Relaxed structures from a DFT study of Ni at the (11-23)[1-100] symmetric tilt grain boundary in hcp Ru

They can include metastable forms and reference structures, such as a clean host or a free molecule. Learned potentials proposed many of the starting structures, and made any amorphous part.

A periodic cell (1 Ni and 155 Ru atoms), relaxed in r2SCAN with the first 21 atoms held:
156
Lattice="7.0255 -5.8839 0 7.0255 5.8839 0 0 0 26.038" pbc="T T T"
Ru 4.684 -3.165 0
Ru 9.367 -3.165 0
Ru 7.025 2.719 0
Ru 1.209 0.243 0.578
Ru 5.892 0.243 0.578
Ru 10.576 0.243 0.578
Ru 6.915 -2.147 1.208
Ru 4.573 3.737 1.208
Ru 9.257 3.737 1.208
Ru 6.079 -4.632 1.687
Ru 3.737 1.252 1.687
Ru 8.42 1.252 1.687
Ru 7.972 -4.632 24.351
Ru 5.631 1.252 24.351
Ru 10.314 1.252 24.351
Ru 7.135 -2.147 24.83
Ru 4.794 3.737 24.83
Ru 9.478 3.737 24.83
Ru 3.475 0.243 25.46
Ru 8.159 0.243 25.46
Ru 12.842 0.243 25.46
Ru 4.514 -1.291 2.035
Ru 9.198 -1.291 2.037
Ru 6.857 4.592 2.035
Ru 8.397 -3.757 2.561
Ru 6.056 2.127 2.561
Ru 10.739 2.126 2.562
Ru 2.162 -0.332 3.083
Ru 6.845 -0.332 3.083
Ru 11.528 -0.333 3.083
Ru 6.055 -2.786 3.597
Ru 3.712 3.098 3.598
Ru 8.397 3.098 3.597
Ru 6.851 -5.277 4.083
Ru 4.51 0.608 4.081
Ru 9.194 0.608 4.082
Ru 3.716 -1.874 4.544
Ru 8.4 -1.875 4.547
Ru 6.057 4.01 4.544
Ru 2.152 1.543 5.038
Ru 6.836 1.544 5.036
Ru 11.519 1.542 5.036
Ru 1.376 -0.926 5.533
Ru 6.059 -0.927 5.533
Ru 10.744 -0.93 5.536
Ru 6.841 -3.404 6.023
Ru 4.5 2.48 6.024
Ru 9.181 2.48 6.024
Ru 3.708 0.001 6.513
Ru 8.391 -0.003 6.516
Ru 13.076 0.001 6.515
Ru 4.496 -2.481 7.003
Ru 9.182 -2.479 7.009
Ru 6.837 3.4 7.004
Ru 1.371 0.929 7.495
Ru 6.052 0.925 7.493
Ru 10.734 0.925 7.49
Ru 2.142 -1.539 7.991
Ru 6.825 -1.542 7.991
Ru 11.507 -1.541 7.995
Ru 6.044 -4.015 8.48
Ru 3.705 1.867 8.493
Ru 8.388 1.874 8.484
Ru 4.499 -0.611 8.944
Ru 9.178 -0.611 8.956
Ru 6.842 5.285 8.954
Ru 8.376 -3.094 9.432
Ru 6.037 2.787 9.431
Ru 10.722 2.786 9.419
Ru 2.146 0.332 9.943
Ru 6.822 0.329 9.936
Ru 11.507 0.322 9.937
Ru 6.039 -2.126 10.482
Ru 10.707 -2.135 10.48
Ru 8.381 3.751 10.464
Ru 6.826 -4.608 10.983
Ru 4.486 1.296 11.009
Ru 9.191 1.293 10.991
Ru 3.707 -1.248 11.334
Ru 6.045 4.632 11.339
Ru 8.356 -1.247 11.356
Ru 4.54 -3.738 11.821
Ru 9.205 -3.73 11.847
Ru 6.901 2.143 11.812
Ru 5.898 -0.271 12.395
Ru 10.571 -0.259 12.432
Ru 1.201 -0.248 12.43
Ni 7.023 -2.747 13.019
Ru 4.704 3.155 13.039
Ru 9.339 3.155 12.999
Ru 3.474 -0.264 13.608
Ru 8.146 -0.277 13.646
Ru 12.844 -0.252 13.611
Ru 4.842 -3.732 14.192
Ru 9.506 -3.743 14.219
Ru 7.145 2.14 14.228
Ru 5.688 -1.249 14.683
Ru 10.337 -1.25 14.705
Ru 8 4.63 14.701
Ru 4.853 1.291 15.048
Ru 9.559 1.293 15.029
Ru 7.219 -4.611 15.056
Ru 3.338 -2.135 15.56
Ru 8.007 -2.127 15.559
Ru 5.665 3.751 15.576
Ru 2.538 0.321 16.103
Ru 7.223 0.329 16.104
Ru 11.9 0.332 16.096
Ru 5.67 -3.094 16.607
Ru 10.349 -3.098 16.618
Ru 8.009 2.787 16.607
Ru 4.868 -0.611 17.083
Ru 9.547 -0.611 17.095
Ru 7.205 5.285 17.085
Ru 10.341 1.867 17.546
Ru 8.003 -4.015 17.559
Ru 5.659 1.873 17.555
Ru 2.538 -1.543 18.044
Ru 7.221 -1.544 18.049
Ru 11.904 -1.541 18.048
Ru 3.312 0.924 18.548
Ru 7.995 0.925 18.545
Ru 12.676 0.928 18.543
Ru 4.866 -2.481 19.03
Ru 9.552 -2.483 19.035
Ru 7.211 3.399 19.035
Ru 0.972 0 19.523
Ru 5.658 -0.004 19.522
Ru 10.341 0.001 19.526
Ru 7.207 -3.406 20.015
Ru 4.867 2.478 20.014
Ru 9.548 2.479 20.014
Ru 3.305 -0.93 20.503
Ru 7.991 -0.928 20.506
Ru 12.674 -0.928 20.506
Ru 2.531 1.542 21.002
Ru 7.214 1.544 21.002
Ru 11.898 1.543 21.001
Ru 5.65 -1.875 21.492
Ru 10.334 -1.873 21.495
Ru 7.993 4.011 21.495
Ru 7.198 -5.278 21.955
Ru 4.857 0.608 21.956
Ru 9.54 0.608 21.957
Ru 7.996 -2.785 22.442
Ru 5.654 3.099 22.441
Ru 10.338 3.099 22.441
Ru 2.523 -0.332 22.955
Ru 7.206 -0.332 22.955
Ru 11.89 -0.332 22.956
Ru 5.654 -3.757 23.477
Ru 3.313 2.126 23.476
Ru 7.996 2.126 23.478
Ru 4.853 -1.292 24.004
Ru 9.537 -1.292 24.006
Ru 7.194 4.592 24.005

A slab (1 Ni and 156 Ru atoms, net moment 2.1 μB), relaxed in r2SCAN with the first 21 atoms held:
157
Lattice="7.0255 -5.8839 0 7.0255 5.8839 0 0 0 37.92" pbc="T T F"
Ru 7.97 -4.627 17.519
Ru 5.629 1.257 17.519
Ru 10.313 1.257 17.519
Ru 7.13 -2.144 17.993
Ru 4.789 3.74 17.993
Ru 9.473 3.74 17.993
Ru 3.472 0.247 18.628
Ru 8.156 0.247 18.628
Ru 12.84 0.247 18.628
Ru 4.683 -3.158 19.201
Ru 9.366 -3.158 19.201
Ru 7.024 2.726 19.201
Ru 1.205 0.25 19.782
Ru 5.889 0.25 19.782
Ru 10.573 0.25 19.782
Ru 6.915 -2.14 20.409
Ru 4.573 3.744 20.409
Ru 9.257 3.744 20.409
Ru 6.074 -4.626 20.891
Ru 3.732 1.258 20.891
Ru 8.415 1.258 20.891
Ni 5.667 0.649 6.114
Ru 7.192 -2.775 6.477
Ru 4.886 3.099 6.485
Ru 9.533 3.139 6.496
Ru 3.322 -0.32 6.911
Ru 7.922 -0.277 6.943
Ru 12.642 -0.312 6.929
Ru 7.212 2.228 7.307
Ru 4.869 -3.685 7.371
Ru 9.556 -3.675 7.354
Ru 5.61 -1.217 7.763
Ru 10.296 -1.214 7.778
Ru 7.943 4.68 7.779
Ru 9.563 1.254 8.24
Ru 7.216 -4.609 8.258
Ru 4.847 1.28 8.309
Ru 3.302 -2.154 8.793
Ru 7.991 -2.157 8.773
Ru 5.654 3.73 8.789
Ru 2.506 0.332 9.243
Ru 11.867 0.322 9.247
Ru 7.187 0.329 9.268
Ru 10.306 -3.067 9.744
Ru 7.983 2.809 9.746
Ru 5.634 -3.083 9.753
Ru 4.867 -0.608 10.248
Ru 9.547 -0.597 10.239
Ru 7.208 5.275 10.24
Ru 7.975 -4.016 10.74
Ru 10.315 1.87 10.742
Ru 5.635 1.866 10.755
Ru 2.509 -1.545 11.225
Ru 7.195 -1.542 11.221
Ru 11.879 -1.546 11.23
Ru 3.297 0.927 11.7
Ru 7.983 0.93 11.703
Ru 12.666 0.928 11.703
Ru 4.855 -2.479 12.199
Ru 9.539 -2.474 12.199
Ru 7.199 3.416 12.203
Ru 0.957 0.015 12.697
Ru 5.64 0.01 12.7
Ru 10.323 0.012 12.696
Ru 7.192 -3.403 13.185
Ru 4.85 2.483 13.188
Ru 9.535 2.485 13.187
Ru 3.295 -0.925 13.671
Ru 7.976 -0.926 13.669
Ru 12.661 -0.927 13.671
Ru 2.521 1.546 14.161
Ru 7.203 1.546 14.163
Ru 11.888 1.544 14.162
Ru 5.639 -1.873 14.66
Ru 10.322 -1.872 14.659
Ru 7.981 4.01 14.66
Ru 7.189 -5.272 15.127
Ru 4.847 0.611 15.128
Ru 9.53 0.611 15.127
Ru 7.988 -2.779 15.606
Ru 5.646 3.105 15.608
Ru 10.33 3.104 15.606
Ru 2.513 -0.326 16.123
Ru 7.197 -0.327 16.122
Ru 11.881 -0.327 16.122
Ru 5.647 -3.753 16.641
Ru 3.305 2.132 16.642
Ru 7.989 2.132 16.642
Ru 4.848 -1.286 17.172
Ru 9.531 -1.286 17.17
Ru 7.19 4.599 17.171
Ru 4.514 -1.284 21.236
Ru 9.197 -1.284 21.236
Ru 6.856 4.6 21.235
Ru 8.396 -3.751 21.764
Ru 6.055 2.133 21.764
Ru 10.738 2.133 21.764
Ru 2.165 -0.325 22.285
Ru 6.849 -0.325 22.285
Ru 11.533 -0.325 22.285
Ru 6.06 -2.779 22.797
Ru 3.719 3.105 22.797
Ru 8.402 3.105 22.797
Ru 6.857 -5.274 23.284
Ru 4.515 0.61 23.284
Ru 9.199 0.61 23.284
Ru 3.724 -1.869 23.748
Ru 8.408 -1.869 23.748
Ru 6.066 4.015 23.748
Ru 2.16 1.55 24.238
Ru 6.844 1.55 24.238
Ru 11.527 1.55 24.238
Ru 1.384 -0.917 24.731
Ru 6.068 -0.917 24.731
Ru 10.752 -0.917 24.731
Ru 6.853 -3.392 25.218
Ru 4.511 2.492 25.219
Ru 9.194 2.492 25.218
Ru 3.724 0.007 25.718
Ru 8.407 0.007 25.718
Ru 13.091 0.007 25.718
Ru 4.51 -2.477 26.213
Ru 9.194 -2.477 26.213
Ru 6.852 3.407 26.213
Ru 1.381 0.932 26.687
Ru 6.065 0.932 26.687
Ru 10.748 0.932 26.687
Ru 2.16 -1.534 27.176
Ru 6.843 -1.534 27.176
Ru 11.527 -1.534 27.176
Ru 6.079 -4.006 27.674
Ru 3.737 1.878 27.674
Ru 8.421 1.878 27.674
Ru 4.506 -0.596 28.173
Ru 9.189 -0.596 28.173
Ru 6.848 5.287 28.173
Ru 3.713 -3.075 28.661
Ru 8.397 -3.075 28.661
Ru 6.055 2.809 28.661
Ru 2.178 0.325 29.123
Ru 6.861 0.325 29.123
Ru 11.545 0.325 29.123
Ru 6.091 -2.137 29.664
Ru 10.775 -2.137 29.664
Ru 8.433 3.747 29.664
Ru 6.817 -4.616 30.136
Ru 4.475 1.268 30.136
Ru 9.158 1.268 30.136
Ru 3.74 -1.195 30.556
Ru 8.424 -1.195 30.556
Ru 6.082 4.689 30.556
Ru 4.489 -3.705 30.973
Ru 9.173 -3.706 30.973
Ru 6.831 2.178 30.973
Ru 1.385 -0.274 31.426
Ru 6.068 -0.274 31.426
Ru 10.752 -0.274 31.426

A slab (1 Ni and 155 Ru atoms, net moment 1.4 μB), relaxed in r2SCAN with the first 21 atoms held:
156
Lattice="7.0255 -5.8839 0 7.0255 5.8839 0 0 0 37.92" pbc="T T F"
Ru 7.97 -4.627 17.519
Ru 5.629 1.257 17.519
Ru 10.313 1.257 17.519
Ru 7.13 -2.144 17.993
Ru 4.789 3.74 17.993
Ru 9.473 3.74 17.993
Ru 3.472 0.247 18.628
Ru 8.156 0.247 18.628
Ru 12.84 0.247 18.628
Ru 4.683 -3.158 19.201
Ru 9.366 -3.158 19.201
Ru 7.024 2.726 19.201
Ru 1.205 0.25 19.782
Ru 5.889 0.25 19.782
Ru 10.573 0.25 19.782
Ru 6.915 -2.14 20.409
Ru 4.573 3.744 20.409
Ru 9.257 3.744 20.409
Ru 6.074 -4.626 20.891
Ru 3.732 1.258 20.891
Ru 8.415 1.258 20.891
Ru 7.197 -2.757 6.491
Ru 4.855 3.127 6.491
Ru 9.539 3.127 6.491
Ru 3.278 -0.302 6.942
Ru 7.962 -0.302 6.943
Ru 12.645 -0.302 6.942
Ru 4.871 -3.678 7.36
Ru 9.555 -3.678 7.36
Ru 7.213 2.206 7.36
Ru 5.604 -1.213 7.78
Ru 10.288 -1.213 7.78
Ru 7.946 4.671 7.78
Ru 7.22 -4.616 8.256
Ru 4.878 1.268 8.256
Ru 9.562 1.268 8.256
Ru 3.307 -2.156 8.791
Ru 7.991 -2.156 8.791
Ru 5.649 3.727 8.791
Ru 2.5 0.327 9.254
Ru 7.184 0.327 9.254
Ru 11.867 0.327 9.254
Ru 5.635 -3.075 9.742
Ru 10.319 -3.075 9.742
Ru 7.977 2.809 9.742
Ru 4.867 -0.603 10.242
Ru 9.55 -0.603 10.242
Ru 7.209 5.281 10.242
Ru 7.973 -4.014 10.745
Ru 5.631 1.87 10.745
Ru 10.315 1.87 10.745
Ru 2.511 -1.544 11.229
Ru 7.195 -1.544 11.229
Ru 11.878 -1.544 11.229
Ru 3.299 0.928 11.701
Ru 7.982 0.928 11.701
Ru 12.666 0.928 11.701
Ru 4.856 -2.476 12.199
Ru 9.539 -2.476 12.199
Ru 7.198 3.408 12.199
Ru 0.956 0.012 12.697
Ru 5.64 0.013 12.697
Ru 10.324 0.012 12.697
Ru 7.192 -3.4 13.188
Ru 4.851 2.484 13.188
Ru 9.534 2.484 13.188
Ru 3.294 -0.926 13.672
Ru 7.978 -0.926 13.671
Ru 12.661 -0.926 13.671
Ru 2.52 1.545 14.162
Ru 7.204 1.545 14.162
Ru 11.887 1.545 14.162
Ru 5.639 -1.873 14.659
Ru 10.322 -1.873 14.659
Ru 7.981 4.011 14.659
Ru 7.189 -5.273 15.127
Ru 4.847 0.611 15.127
Ru 9.531 0.611 15.127
Ru 7.988 -2.779 15.607
Ru 5.646 3.105 15.607
Ru 10.33 3.105 15.607
Ru 2.513 -0.327 16.122
Ru 7.197 -0.327 16.122
Ru 11.88 -0.327 16.122
Ru 5.647 -3.753 16.641
Ru 3.305 2.131 16.642
Ru 7.989 2.131 16.642
Ru 4.848 -1.286 17.17
Ru 9.532 -1.286 17.17
Ru 7.19 4.598 17.17
Ru 4.513 -1.283 21.236
Ru 9.198 -1.284 21.236
Ru 6.855 4.6 21.235
Ru 8.397 -3.75 21.764
Ru 6.055 2.134 21.765
Ru 10.739 2.133 21.764
Ru 2.165 -0.324 22.285
Ru 6.849 -0.325 22.285
Ru 11.533 -0.326 22.285
Ru 6.06 -2.782 22.8
Ru 3.719 3.105 22.798
Ru 8.402 3.105 22.797
Ru 6.857 -5.271 23.283
Ru 4.515 0.61 23.284
Ru 9.198 0.611 23.283
Ru 3.724 -1.868 23.748
Ru 8.409 -1.868 23.747
Ru 6.066 4.016 23.748
Ru 2.16 1.55 24.238
Ru 6.844 1.551 24.238
Ru 11.527 1.552 24.238
Ru 1.383 -0.917 24.731
Ru 6.069 -0.916 24.733
Ru 10.753 -0.915 24.73
Ru 6.852 -3.39 25.22
Ru 4.511 2.488 25.222
Ru 9.195 2.491 25.217
Ru 3.724 0.005 25.72
Ru 8.408 0.006 25.717
Ru 13.091 0.004 25.719
Ru 4.511 -2.477 26.211
Ru 9.194 -2.477 26.21
Ru 6.849 3.407 26.213
Ru 1.384 0.933 26.686
Ru 6.065 0.931 26.688
Ru 10.749 0.934 26.686
Ru 2.157 -1.537 27.181
Ru 6.844 -1.534 27.183
Ru 11.527 -1.532 27.177
Ru 6.08 -3.999 27.681
Ru 3.736 1.878 27.669
Ru 8.417 1.877 27.668
Ru 4.51 -0.596 28.176
Ru 9.188 -0.597 28.171
Ru 6.849 5.29 28.172
Ru 3.708 -3.074 28.647
Ru 8.398 -3.078 28.663
Ru 6.057 2.809 28.666
Ru 2.179 0.326 29.119
Ru 6.851 0.345 29.127
Ru 11.549 0.323 29.133
Ru 6.108 -2.153 29.662
Ru 10.759 -2.124 29.66
Ru 8.437 3.744 29.668
Ru 6.816 -4.619 30.14
Ru 4.484 1.294 30.128
Ru 9.17 1.267 30.125
Ru 3.732 -1.203 30.548
Ru 8.433 -1.198 30.536
Ru 6.084 4.674 30.552
Ru 4.479 -3.687 30.955
Ru 9.173 -3.71 30.976
Ru 6.832 2.164 30.969
Ni 6.017 -0.286 31.323
Ru 1.391 -0.262 31.424
Ru 10.757 -0.276 31.433

A slab (1 Ni and 155 Ru atoms, net moment 2.8 μB), relaxed in r2SCAN with the first 21 atoms held:
156
Lattice="7.0255 -5.8839 0 7.0255 5.8839 0 0 0 37.92" pbc="T T F"
Ru 7.97 -4.627 17.519
Ru 5.629 1.257 17.519
Ru 10.313 1.257 17.519
Ru 7.13 -2.144 17.993
Ru 4.789 3.74 17.993
Ru 9.473 3.74 17.993
Ru 3.472 0.247 18.628
Ru 8.156 0.247 18.628
Ru 12.84 0.247 18.628
Ru 4.683 -3.158 19.201
Ru 9.366 -3.158 19.201
Ru 7.024 2.726 19.201
Ru 1.205 0.25 19.782
Ru 5.889 0.25 19.782
Ru 10.573 0.25 19.782
Ru 6.915 -2.14 20.409
Ru 4.573 3.744 20.409
Ru 9.257 3.744 20.409
Ru 6.074 -4.626 20.891
Ru 3.732 1.258 20.891
Ru 8.415 1.258 20.891
Ru 7.197 -2.757 6.491
Ru 4.855 3.127 6.491
Ru 9.539 3.127 6.491
Ru 3.278 -0.302 6.942
Ru 7.962 -0.302 6.943
Ru 12.645 -0.302 6.942
Ru 4.871 -3.678 7.36
Ru 9.554 -3.678 7.36
Ru 7.213 2.206 7.36
Ru 5.604 -1.213 7.78
Ru 10.288 -1.213 7.78
Ru 7.946 4.671 7.78
Ru 7.219 -4.616 8.256
Ru 4.878 1.268 8.256
Ru 9.561 1.268 8.256
Ru 3.307 -2.156 8.791
Ru 7.99 -2.156 8.791
Ru 5.649 3.727 8.791
Ru 2.5 0.327 9.254
Ru 7.184 0.327 9.254
Ru 11.867 0.327 9.254
Ru 5.635 -3.075 9.743
Ru 10.319 -3.075 9.742
Ru 7.977 2.809 9.742
Ru 4.867 -0.603 10.242
Ru 9.55 -0.603 10.242
Ru 7.209 5.281 10.242
Ru 7.973 -4.014 10.745
Ru 5.631 1.87 10.745
Ru 10.315 1.87 10.745
Ru 2.511 -1.544 11.229
Ru 7.195 -1.544 11.229
Ru 11.878 -1.544 11.229
Ru 3.299 0.928 11.701
Ru 7.982 0.928 11.701
Ru 12.666 0.928 11.701
Ru 4.856 -2.476 12.199
Ru 9.539 -2.476 12.199
Ru 7.197 3.408 12.199
Ru 0.956 0.013 12.697
Ru 5.64 0.013 12.697
Ru 10.324 0.012 12.697
Ru 7.192 -3.4 13.188
Ru 4.851 2.484 13.188
Ru 9.534 2.484 13.188
Ru 3.294 -0.926 13.672
Ru 7.977 -0.926 13.671
Ru 12.661 -0.926 13.671
Ru 2.52 1.545 14.162
Ru 7.204 1.545 14.162
Ru 11.887 1.545 14.162
Ru 5.639 -1.873 14.659
Ru 10.322 -1.873 14.659
Ru 7.981 4.011 14.659
Ru 7.189 -5.273 15.127
Ru 4.847 0.611 15.127
Ru 9.531 0.611 15.127
Ru 7.988 -2.779 15.607
Ru 5.646 3.105 15.607
Ru 10.33 3.105 15.607
Ru 2.513 -0.327 16.122
Ru 7.196 -0.327 16.122
Ru 11.88 -0.327 16.122
Ru 5.647 -3.753 16.642
Ru 3.305 2.132 16.642
Ru 7.989 2.131 16.642
Ru 4.848 -1.286 17.17
Ru 9.532 -1.286 17.17
Ru 7.19 4.598 17.17
Ru 4.514 -1.284 21.235
Ru 9.197 -1.283 21.236
Ru 6.856 4.6 21.236
Ru 8.396 -3.751 21.763
Ru 6.055 2.133 21.765
Ru 10.738 2.132 21.764
Ru 2.166 -0.328 22.288
Ru 6.849 -0.324 22.284
Ru 11.532 -0.325 22.285
Ru 6.061 -2.778 22.796
Ru 3.718 3.105 22.798
Ru 8.402 3.108 22.796
Ru 6.856 -5.275 23.283
Ru 4.516 0.611 23.284
Ru 9.198 0.612 23.284
Ru 3.725 -1.868 23.747
Ru 8.407 -1.868 23.748
Ru 6.066 4.016 23.748
Ru 2.16 1.551 24.236
Ru 6.846 1.551 24.237
Ru 11.527 1.553 24.237
Ru 1.386 -0.915 24.733
Ru 6.069 -0.917 24.73
Ru 10.751 -0.922 24.735
Ru 6.851 -3.392 25.219
Ru 4.511 2.491 25.218
Ru 9.196 2.489 25.22
Ru 3.723 0.006 25.717
Ru 8.409 0.008 25.718
Ru 13.091 0.006 25.717
Ru 4.51 -2.478 26.209
Ru 9.195 -2.478 26.213
Ru 6.851 3.409 26.212
Ru 1.381 0.933 26.686
Ru 6.066 0.931 26.691
Ru 10.749 0.93 26.69
Ru 2.157 -1.528 27.183
Ru 6.845 -1.535 27.172
Ru 11.53 -1.534 27.178
Ru 6.078 -4.005 27.674
Ru 3.733 1.879 27.669
Ru 8.418 1.88 27.673
Ru 4.506 -0.591 28.169
Ru 9.194 -0.602 28.179
Ru 6.849 5.292 28.18
Ru 8.4 -3.056 28.646
Ru 3.712 -3.079 28.663
Ru 6.059 2.815 28.655
Ru 2.182 0.32 29.118
Ru 6.854 0.326 29.135
Ru 11.551 0.329 29.121
Ru 6.089 -2.135 29.653
Ru 10.756 -2.147 29.675
Ru 8.448 3.748 29.676
Ru 6.812 -4.61 30.142
Ru 4.5 1.265 30.111
Ru 9.159 1.259 30.133
Ru 3.754 -1.186 30.538
Ru 8.429 -1.204 30.539
Ru 6.077 4.686 30.564
Ni 9.179 -3.727 30.878
Ru 4.487 -3.702 30.97
Ru 6.832 2.181 30.97
Ru 1.36 -0.258 31.402
Ru 6.075 -0.279 31.436
Ru 10.753 -0.273 31.422
